Computed values

(2×2)-O_fcc/Ir(111) at θ_O = 0.25, surface Ir atom (bonded to 9 Ir, and to S of the adsorbate; 1.1 Å below the adsorbate-free surface's top heavy atom) beside intact adsorbed EtSH, adsorbate coverage of 0.98 per nm²; r²SCAN ΔSCF on r²SCAN+rVV10 geometries (remark: its lab check passed, but had no case like this); Ir 4f7/2 core-level binding energy relative to E_F (calibrated against one experimental peak) 60.52 eV; Ir 4f7/2 binding energy shift relative to the substrate peak -0.29 eV; Ir 4f7/2 initial-state shift vs. the substrate line -0.47 eV; final-state (screening) contribution to the Ir 4f7/2 binding energy shift from the substrate line 0.18 eV